HSE06 on r2SCAN geometries gives rutile GeO2 (P42/mnm) doped with Mo on 6.25% of the Ge sites (2.2×10²¹ cm⁻³) (neutral dopants arranged periodically, fixed undoped r2SCAN cell, without spin-orbit interaction) (remark: not checked against measurements) a calculated mean energy of the lowest majority-spin Mo d level in the gap (above the valence band edge) of 1.01 eV, a calculated bottom of the lowest majority-spin Mo d level in the gap (above the valence band edge) of 1.00 eV, a calculated top of the lowest majority-spin Mo d level in the gap (above the valence band edge) of 1.03 eV, a filling of the lowest majority-spin Mo d level in the gap of 100 % and a share on Mo of the lowest majority-spin Mo d level in the gap of 78 %.